We ran LC-ωPBE-D3(BJ)/SMD//B3LYP-D4 on the aqueous cleavage of the Si-O bond of SiH-O at a corner of the cage Si4O6, whose other corners bear H (a cluster model of hydrogen silsesquioxane) by H3PO4 (3 further explicit waters, etchant at 1 mol/L, associative path) (remark: this method missed its lab check) and found that its Gibbs energy barrier at 25 °C (largest rise from the reactants or any minimum reached first) is 38.5 kJ/mol and its log10 of the Eyring rate per bond in s⁻¹ (25 °C, 1 mol/L of etchant) is 6.1.
We ran GGA-PBEsol on vacancy-mediated B diffusion on the Si sublattice in diamond cubic Si (Fd-3m) (path: the lowest for long-range travel, charge -1) (remark: a rival form or path lies close; the same calculation in r2SCAN missed its lab check) and found that its lowest principal value of the saddle's elastic dipole less the ground state's orientation average (positive if it expands the crystal) is -20.1 eV, its middle principal value of the saddle's elastic dipole less the ground state's orientation average (positive if it expands the crystal) is -6.8 eV and its highest principal value of the saddle's elastic dipole less the ground state's orientation average (positive if it expands the crystal) is 2.4 eV.
We ran ωB97M-V//ωB97X-D3(BJ) on the gas-phase dissociation Ta(NtBu)(NH2)3⁻ → Ta(NH2)3 + NtBu⁻ (remark: not checked against measurements; the ion is at best metastable) and found that its dissociation energy at 0 K is 5.43 eV.
We ran r²SCAN on an O atom (bonded to 1 In, 1 Ga and 1 Zn; 3.30 Å from the defect) at interstitial H (charge +1; as a hydroxyl; nearest metals In at 2.7 Å, Ga at 2.7 Å, In at 2.7 Å, In at 2.8 Å and In at 2.9 Å) in amorphous InGaZnO_x (In/Ga/Zn molar ratio 4/1/1) (remark: such values missed their lab check; a learned potential made the glass) and found that its quadrupole coupling C_Q of ¹⁷O is 5.52 MHz and its field-gradient asymmetry η is 0.49.
We ran r2SCAN ΔSCF on r2SCAN+rVV10 geometries on an O atom (bonded to C and Hf; one of 3 alike) of intact adsorbed Hf(OMe)4 on amorphous SiO2 with 4.1 Si-CH3 groups/nm² (coverage 0.69 per nm²) (remark: not checked against measurements; one small patch, and a learned potential made the glass) and found that its core-level O 1s binding-energy shift (relative to O bonded to C and Hf in gaseous Hf(OMe)4) is -0.40 eV, its initial-state part of the O 1s shift (relative to O bonded to C and Hf in gaseous Hf(OMe)4) is 0.48 eV and its final-state (screening) part of the O 1s shift (relative to O bonded to C and Hf in gaseous Hf(OMe)4) is -0.88 eV.
When a surface Mo atom (bonded to 2 O and 10 Mo, and to S of the adsorbate; 1.0 Å below the adsorbate-free surface's top heavy atom) beside intact adsorbed EtSH on Mo(110), with half a layer of O in threefold hollows (2×1) (coverage 0.89 per nm²) is calculated with PBEsol ΔSCF on r2SCAN+rVV10 geometries (remark: its lab check passed, but had no case like this; at best metastable, as a reacted form is lower), the core-level Mo 3d5/2 binding energy (from the Fermi level, calibrated to one measured line) is 228.30 eV and the core-level Mo 3d5/2 binding-energy shift (relative to the substrate's own line) is 0.40 eV.
When amorphous indium gallium zinc oxide (In:Ga:Zn = 5:1:6 in atomic ratio) with interstitial hydrogen (162-atom sample no. 4) is calculated with DD-PBE0 (remark: a learned potential made the glass; not checked against measurements), the transition level below conduction band (+1/-1, between each charge's most stable site, counting only the hydride at -1) is -0.68 eV and the transition level below conduction band (+1/-1, between each charge's most stable site) is -0.38 eV.
We ran RPBE//r2SCAN+rVV10 on the reaction Y* + 3 F* + H(Me2amd)(g) → Y vacancy + YF2(Me2amd)(g) + HF(g) (Me2amd = N,N'-dimethylacetamidinate) at a top Y atom (originally bonded to 8 F) on (010)-oriented YF3 surface (1.66 nm² cell) (remark: r2SCAN+rVV10 missed its lab check on which materials etch) and found that its overall reaction energy per atom removed is 3.68 eV.
When gaseous SiH(NEt2) (name: (diethylamido)hydridosilicon) is calculated with binary-encounter-Bethe (BEB) theory on Hartree-Fock orbitals with an ωB97M-V threshold (remark: not checked against measurements), the electron-impact ionization rate coefficient (Maxwellian electrons, kT = 2 eV) is 7e-16 m³/s, the electron-impact ionization rate coefficient (Maxwellian electrons, kT = 3 eV) is 4.5e-15 m³/s, the electron-impact ionization rate coefficient (Maxwellian electrons, kT = 5 eV) is 2.5e-14 m³/s and the electron-impact ionization rate coefficient (Maxwellian electrons, kT = 10 eV) is 1.2e-13 m³/s.
We ran r2SCAN on r2SCAN+rVV10 geometries on a surface O atom (bonded to 3 Al, and to In of the adsorbate; 0.2 Å below the adsorbate-free surface's top heavy atom; one of 3 alike) beside reacted InMe3 (split into CH3In (on O) and 2 × CH3 (on Al)) on bare α-Al2O3(0001) (coverage 0.73 per nm²) (remark: other products may be lower) and found that its Bader charge of O (ground state) is -1.60 e, its Bader charge of O (with the core hole, counting its charge) is -0.94 e and its range of the initial-state O 1s shifts over the like atoms (highest less lowest) is 0.10 eV.
When H at an interstitial site (H_i) in zincblende GaAs (F-43m) (in its lowest form at each charge) is calculated with r²SCAN, the lowest principal value of the elastic dipole (positive if it expands the crystal) (charge +1, Fermi level at the valence band top) is 4.6 eV, the middle principal value of the elastic dipole (positive if it expands the crystal) (charge +1, Fermi level at the valence band top) is 4.6 eV and the highest principal value of the elastic dipole (positive if it expands the crystal) (charge +1, Fermi level at the valence band top) is 8.5 eV.
When Co_6/β-Mo2N(001) (bare surface) (lowest form found, unreacted with the surface) is calculated with RPBE (remark: the same calculation in r2SCAN+rVV10 missed its lab check; rests on an intact structure that is metastable against reacting with the surface; a cluster changed between flat and heaped in this method; the flat form isn't level), the energy to detach one atom as an isolated adatom is 0.51 eV, the energy to split into adsorbed clusters of 4 and 2 atoms is 0.83 eV and the energy to split into adsorbed clusters of 3 and 3 atoms is 0.83 eV.
When the reaction Hf(NO3)4 → Hf(NO3)3* + NO3* on amorphous HfO2 surface with an OH density of 6.7 nm⁻² (1.19 nm² cell, gas at 10 Pa) is calculated with transition-state theory on rev-vdW-DF2//r2SCAN+rVV10 (remark: this method missed its lab check on sticking probabilities; a higher saddle may lie on the way; a lower, reacted state exists; one patch of a glass that a learned potential made), the Arrhenius activation energy of the reaction from the adsorbed state (250 °C) is 0.29 eV, the log10 of the rate constant of the reaction from the adsorbed state in s⁻¹ (250 °C) is 10.9, the log10 of the reverse rate constant in s⁻¹ (250 °C) is 8.0 and the log10 of the forward rate per site in s⁻¹, ignoring the reverse reaction (250 °C) is 4.0.
When an isolated pair of neutral Sr and Ta atoms (lowest electronic state found, head-on collision, by centre-of-mass energy) is calculated with scalar-relativistic CCSD(T) (remark: not checked against measurements), the distance of closest approach (at 300 eV) is 0.938 Å and the distance of closest approach (at 1000 eV) is 0.692 Å.
When [Ni(HS)(H2O)5]⁺(aq) (octahedral, triplet; ligand, in any protonation state: sulfide) is calculated with B3LYP-D4/C-PCM with no outer waters, the highest harmonic wavenumber is 3832 cm-1.
We ran rev-vdW-DF2 on the band of the bend of SiH bonded to three C (6 modes per cell) at the reacting site after the step Si-H* + SiMe3(NMe2) → Si-SiMe3* + HNMe2 on H/4H-SiC(0001) (1 ML, Si on-top sites) (1.0 nm² cell) (remark: not checked against measurements; the product may have lower forms; less sure, as it couples to atoms that were held) and found that its infrared intensity (per cell, field normal to the surface) is 0.1 km/mol.
When N-substituted o-HfO2 (Pca2₁, polar) with N on 3.12% of anion sites and compensating vacancies on 1.56% of O sites ((001) film at +2% biaxial strain, Hf32O61N2 cell, single domain, axis 1 the long one and 3 along the polarization as counted from fluorite) is calculated with r2SCAN+rVV10 (remark: not checked against measurements), the piezoelectric constant d33,f of a clamped film (along its normal) is -4.46 pm/V.
We ran B2GP-PLYP-D3(BJ)//ωB97X-D3(BJ) on electron-impact ion-pair formation from gas-phase SiCl3(OH) giving SiCl2(OH)⁺ and Cl⁻ (remark: not checked against measurements) and found that its thermochemical threshold energy at 0 K is 8.69 eV.
When BaIrIn4 (Pmma) (r2SCAN structure, axes b < c < a) is calculated with r2SCAN+SOC + Boltzmann transport with a constant relaxation time (remark: the same calculation in r2SCAN missed its lab check on Hall coefficients for a constant mean free path), the ordinary weak-field Hall coefficient at 295 K (negative if electron-like) (field along a) is 9.97 ×10⁻¹⁰ m³/C, the ordinary weak-field Hall coefficient at 295 K (negative if electron-like) (field along b) is 19.2 ×10⁻¹⁰ m³/C, the ordinary weak-field Hall coefficient at 295 K (negative if electron-like) (field along c) is 5.76 ×10⁻¹⁰ m³/C and the ordinary weak-field Hall coefficient at 295 K (negative if electron-like) (averaged over directions) is 11.6 ×10⁻¹⁰ m³/C.
When the gas-phase ion-pair formation e⁻ + Ta(NtBu)H3 → TaH3⁻ + NtBu⁺ (rearranged) + e⁻ is calculated with ωB97M-V//ωB97X-D3(BJ) (remark: not checked against measurements; unsure, as CCSD(T) disagrees), the thermochemical threshold energy at 0 K is 11.66 eV.
When an adlayer of Cp on Si-terminated TaSi2(10-12) (2.04 nm² cell) is calculated with r2SCAN+rVV10//rev-vdW-DF2 (remark: not checked against measurements), the mean formation energy per adsorbate (3.9 per nm², against CH4(g) and H2(g)) is 6.31 eV and the mean formation energy per adsorbate (4.9 per nm², against CH4(g) and H2(g)) is 6.49 eV.
When the reaction Ru(EtCp)* + H2 → RuH* + EtCpH on amorphous WO3 with 4.1 OH per nm² (a model of tungsten's native oxide), carrying the product of O-H* + Ru(EtCp)2 → O-Ru(EtCp)* + EtCpH (1.46 nm² cell) is calculated with HSE06-D3(BJ)//r2SCAN+rVV10 (remark: not checked against measurements; a structure isn't fully relaxed; one patch of a glass that a learned potential made; the reference surface relaxed to a lower form), the reaction energy (from the separated reactants to the adsorbed products) is 1.12 eV and the desorption energy of the gaseous product is 2.00 eV.
When Sn on In's site next to a vacancy of O in InGaZnO4 (P2/m) (with its cations ordered, on the In site with 6 O neighbours at a mean 2.19 Å and the O site with 3 In + 1 Zn neighbours at a mean 2.12 Å, net spin 1 μB at charge +2 and 0 μB at charge +1) is calculated with DD-r2SCAN + one-dimensional multiphonon theory with HSE06 coupling (remark: one charge is never the lowest (negative U); the pair isn't bound at some charges; near or past the s-wave limit, so it only shows fast capture; such values missed their lab check badly, and real capture can be far faster), the direct multiphonon capture cross-section at 300 K (electron capture at charge +2) is 3.6e-13 cm².
When an adsorbate layer of NH3 on Si-terminated C54-type TiSi2(111) (1.36 nm² cell) is calculated with RPBE//rev-vdW-DF2 (remark: not checked against measurements; the surface itself rearranges; a forced packing, past saturation), the mean adsorption energy per adsorbate (negative if bound) (5.9 per nm²) is 0.44 eV.
When a free-standing (001) film of 2 cation layers cut from polar orthorhombic (Pca21) Hf0.5Zr0.5O2 (polar axis c, Hf and Zr in alternate planes, with 2 H2O taken up on each face and 1 × (H⁺ taken off on the positive face and H⁺ added on the negative face) per 26 Å² cell) is calculated with r2SCAN+rVV10 (remark: not checked against measurements), the mean bond length of H2O bound to 1 cation (at the polarization's negative face) is 2.29 Å and the mean Bader charge of H2O bound to 1 cation (at the polarization's negative face) is -0.01 e.
When a substitutional Co impurity at the Al site (Co_Al) in Ru2Al3 (I4/mmm) (the 4e Al site) is calculated with GGA-PBEsol (remark: not checked against measurements), the formation energy relative to that of Co's most stable site (extreme Ru-rich limit, where a native defect costs no energy) is 0.00 eV, the formation energy relative to that of Co's most stable site (extreme Al-rich limit, where a native defect costs no energy) is 2.84 eV and the formation energy relative to that of Co's most stable site (chemical potentials midway between their two extremes) is 1.02 eV.
We ran r²SCAN on γ2′-AuCd (remark: not checked against measurements) and found that its share of the Fermi surface area (open sheets) is 97 %, its share of the Fermi surface area (closed electron pockets) is 2 % and its share of the Fermi surface area (closed hole pockets) is 1 %.
When the gas-phase ligand exchange TiBr4 + Al(C2H5)3 → Ti(C2H5)Br3 + Al(C2H5)2Br is calculated with ωB97M-V//ωB97X-D3(BJ) (remark: not checked against measurements), the reaction enthalpy at 298 K is -39.7 kJ/mol, the Gibbs energy of reaction at 100 °C and 1 bar is -49.0 kJ/mol, the Gibbs energy of reaction at 200 °C and 1 bar is -51.9 kJ/mol, the Gibbs energy of reaction at 300 °C and 1 bar is -54.9 kJ/mol and the Gibbs energy of reaction at 400 °C and 1 bar is -58.0 kJ/mol.
We ran GGA-PBEsol on interstitial Ni (Ni_i) in Ni2Si (Pnma) (remark: the same calculation in r2SCAN missed its lab check on diffusion in compounds) and found that its migration barrier (along a) is 0.33 eV, its activation energy of diffusion, formation plus migration (along a, stoichiometric crystal at 300 °C) is 3.65 eV, its migration barrier (along b) is 0.33 eV, its activation energy of diffusion, formation plus migration (along b, stoichiometric crystal at 300 °C) is 3.65 eV, its migration barrier (along c) is 0.38 eV and its activation energy of diffusion, formation plus migration (along c, stoichiometric crystal at 300 °C) is 3.70 eV.
When an O atom (neighbours In at 2.00 Å (which has 5 O), In at 2.07 Å (5 O), In at 2.10 Å (6 O)) in amorphous In-Ga oxide (In:Ga = 3:1) (defect-free, quenched sample 2, 1 eV broadening, energy scale calibrated to ZnO's measured peak) is calculated with r2SCAN with a full core hole (remark: not checked against measurements; a learned potential made the glass), the peak cross-section of the O K-edge absorption (1st of 2 peaks) is 1.05 Mb and the peak cross-section of the O K-edge absorption (2nd of 2 peaks) is 0.92 Mb.
When an In atom (bonded to 6 O at 2.08 to 2.54 Å) in amorphous form of In2O3 (defect-free, quenched sample 1) is calculated with LAK on r2SCAN geometries (remark: such values missed their lab check, which had only other elements; a learned potential made the glass; the sign means little, as η is near 1), the quadrupole coupling C_Q of ¹¹⁵In is 139 MHz.
We ran r2SCAN + dilute-defect thermodynamics on Si on the Ru site (Si_Ru) in RuSi (Pm-3m) (remark: not checked against measurements) and found that its effective (Arrhenius) formation energy at 300 °C (stoichiometric crystal) is 3.04 eV, its effective (Arrhenius) formation energy at 300 °C (0.2 at.% excess Ru) is 3.93 eV and its effective (Arrhenius) formation energy at 300 °C (0.2 at.% excess Si) is 2.15 eV.